Computed values

Formula & System & Method & Remark & ⁷¹Ga C_Q [MHz] & η (EFG) \\
\hline
amorphous InGaZnO4 cooled from the melt at 270 K/ps & Ga atom (bonded to 5 O; 3.53 Å from the defect) at interstitial H (charge +1; as a hydroxyl; nearest metals Zn at 2.6 Å, In at 2.6 Å, In at 2.7 Å, Ga at 3.4 Å and Ga at 3.4 Å) & DFT (r2SCAN) & such values missed their lab check; a learned potential made the glass & -12.5 & 0.26 \\